Computed values

| formula | case | method | remark | C_Q (e²qQ/h) of ¹⁷O [MHz] |
|---|---|---|---|---|
| a-InGaZnO4 at a low density of 4.75 g/cm³ | O atom (bonded to 3 In and 1 Zn; to 2 In and 1 Zn without the defect; 3.22 Å from the defect) at interstitial H (charge -1; as H on metal; nearest metals Zn at 1.7 Å, In at 1.8 Å, Zn at 2.9 Å, In at 3.2 Å and Ga at 3.3 Å) | LAK on r2SCAN geometries | such values missed their lab check; a learned potential made the glass; usually not the lowest form at this charge; the sign means little, as η is near 1 | 1.48 |